Calculated properties

Calculations on zinc blende Al0.75Sc0.25N with Ca on 4.17% of the cation sites and O on 4.17% of the anion sites (stress-free, one quasi-random Al34Sc12Ca2N46O2 cell) with r²SCAN+rVV10 (remark: not checked against measurements) yield an energy relative to the wurtzite phase of 116.9 meV per formula unit. Calculations on layered hexagonal (held flat) GaN with P on 4.17% of the anion sites (Ga₄₈P₂N₄₆ supercell, zero stress) with DFT-PBEsol (remark: not checked against measurements) yield an energy relative to the wurtzite phase of 485.6 meV per formula unit. With DFT-r2SCAN, we obtain for zinc blende GaN with P on 2.08% of the anion sites (Ga₄₈PN₄₇ supercell, zero stress) (remark: not checked against measurements) an energy relative to the wurtzite phase of 11.4 meV per formula unit. Calculations on (Sr, Si) co-doped layered hexagonal AlN with 8.33% Sr and 8.33% Si on the cation sites, layers held flat (σ = 0, single SQS configuration, Al₄₀Sr₄Si₄N₄₈) with HSE06 on r²SCAN+rVV10 geometries (remark: not checked against measurements) yield an energy relative to the wurtzite phase of 312.7 meV per formula unit.